r²SCAN ΔSCF on r²SCAN+rVV10 geometries gives a surface Pt atom (bonded to 9 Pt, and to C of the adsorbate; 0.1 Å above the adsorbate-free surface's top heavy atom; one of 2 alike) beside intact adsorbed acetylacetone (enol) on clean (111) surface of platinum (at a coverage of 0.94/nm²) (remark: its lab check passed, but had no case like this) an EB(Pt 4f7/2) (EF = 0, calibrated to one experimental line) of 71.34 eV, a platinum 4f7/2 core-electron binding energy shift (ΔCEBE) from the same level in the substrate of 0.28 eV, a Pt 4f7/2 CLS in the initial-state approximation, relative to the substrate peak of -0.15 eV and a final-state component of the Pt 4f7/2 CLS (referenced to the substrate line) of 0.43 eV.